First-principles data

reaction Co(acac)3* → Co(acac)2* + acac* on Co/Si-terminated CoSi2(110), acac: acetylacetonate by RPBE//rev-vdW-DF2 (remark: DFT didn't follow the whole path; the reactant is unbound in this method, so this means little) -> E_TS − E_IS, with the adsorbed reactant as initial state 0.45 eV
splitting of SiBrCH3* into CH3* and SiBr* on the Mo5Si3(110) surface with silicon as the outermost layer by r²SCAN+rVV10//rev-vdW-DF2 (remark: the same calculation in rev-vdW-DF2 missed its lab check) -> E_TS − E_IS, with the adsorbed reactant as initial state 1.67 eV
SiF2* → SiF* + F* on the Mo/Si-terminated (110) surface of tetragonal MoSi2 by rev-vdW-DF2 (remark: this method missed its lab check) -> E_TS − E_IS, with the adsorbed reactant as initial state 0.90 eV, apparent activation energy relative to the gas-phase reactant -1.22 eV
the reaction AlH3Cl* → AlH2Cl* + H* on Al-terminated Ni2Al3(10-11) by RPBE//rev-vdW-DF2 -> E_TS − E_IS, with the adsorbed reactant as initial state 0.34 eV